Formula	Symmetry	Case	Functional	Remark	Result
bare Pt(110)	-	recoil ejection of Pt from the surface, kick along the outward normal to the Pt atom, which has 7 Pt-Pt bonds to the surface and is outermost, 0.87 nm² cell at 0 K, one trajectory after a recoil of 6.973 eV	r2SCAN molecular dynamics	-	attractive force drawing Pt back to the surface after 236.06 fs 0.68 eV/Å; attractive force drawing Pt back to the surface after 314.06 fs 0.17 eV/Å
monoclinic HfO2	-	nitrogen at the oxygen position next to nitrogen at the oxygen position, O sites: CN = 4 to Hf, d_avg = 2.20 Å, and CN = 4 to Hf, d_avg = 2.20 Å, M = 1 μB (q = -1), 0 μB (q = -2), metastable at q = -2	r²SCAN	one charge is never the lowest (negative U); the pair isn't bound at some charges; such barriers missed their lab check, and real ones can be far lower	electron capture barrier Eb (classical, CCD, initial charge state q = -1) 1.02 eV; Marcus-theory energy barrier to electron capture, initial charge -1 1.39 eV
amorphous phase of In-Ga-Zn-O with 1:2:1 cation stoichiometry	-	metal with a share of the trapped electrons at an O vacancy (charge 0)	r²SCAN	such values missed their lab check, which had only other elements; a learned potential made the glass; some sites include a lasting rearrangement of the glass	average absolute ¹¹⁵In quadrupole coupling constant C_Q for the 4 sites where In is bonded to 5 O 179 MHz
the reaction SiClI2* → SiClI* + I* on Mo/Si-terminated tetragonal MoSi2(110)	-	-	harmonic transition-state theory on RPBE//rev-vdW-DF2	further bonds break past the saddle	log₁₀(k_−1/s⁻¹), reverse step, per site with θ = 1 for each reacting adsorbate, T = 300 °C 11.5
C1 N4 Si2	Aea2	rhenium at the carbon position	HSE06	-	dNN(Re–N) at q = +3 1.68 Å; Re off-site displacement, q = +3 2.07 Å; dNN(Re–N) at q = +2 1.70 Å; Re off-site displacement, q = +2 1.06 Å; dNN(Re–N) at q = +1 1.71 Å; Re off-site displacement, q = +1 1.11 Å
NO adsorbed on CH2CHCHCH2-precovered Ru(0001) with 2.0 CH2CHCHCH2 per nm²	-	1.02 nm² surface supercell	optB88-vdW//rev-vdW-DF2	the same calculation in rev-vdW-DF2 missed its lab check on clean surfaces	adsorption energy E_ads (negative = bound) -2.95 eV; weakening of adsorption relative to the clean surface (positive if weaker) -0.15 eV
amorphous oxide of In and Ga in the atomic ratio 2:1	-	O atom (bonded to 2 In and 1 Ga; 1.83 Å from the defect) at interstitial H (charge +1; as a hydroxyl; nearest metals In at 2.5 Å, In at 2.6 Å, Ga at 2.6 Å, In at 3.0 Å and In at 3.3 Å)	HSE06 on r2SCAN geometries	such values missed their lab check; a learned potential made the glass	¹⁷O quadrupole coupling constant (C_Q) -3.31 MHz
amorphous oxide of In and Ga in the atomic ratio 1:1	-	Ga atom (neighbours O at 1.81, 1.84, 1.88 and 1.89 Å; nearest metal Ga at 3.18 Å; 2.4 Å from the defect) at interstitial H (charge +1; as a hydroxyl; nearest metals Ga at 2.4 Å, Ga at 2.7 Å, In at 2.8 Å, In at 2.8 Å and In at 2.8 Å)	HSE06 ΔSCF on r2SCAN geometries	not checked against measurements; a learned potential made the glass; without the cell's charged background, about 0.2 eV higher per unit of positive charge	XPS chemical shift ΔEb of the Ga 2p level relative to its mean in the defect-free film 0.47 eV